Simulation summary

According to vdW-DF-cx, InBr$_{3}$ in C2/m, #12 has an exfoliation energy of 13.0 meV/Å².